According to r2SCAN+rVV10, pyridine adsorbed on hydroxylated monoclinic HfO2(-111), with 2.3 terminal OH, 2.3 bridging OH and 2.3 H2O per nm² (coverage 0.76 per nm², intact) has a shortest N_ads–Hf_surf bond distance of 2.48 Å.